Calculated properties

## ordered In₀.₈Ga₀.₂As₀.₄Sb₀.₆ (Cm), under biaxial strain of -0.75% in the (100) plane
GGA-PBEsol results
strain energy: 1.035 meV/atom
mean in-plane stress σ_∥ (positive = tensile): -0.701 GPa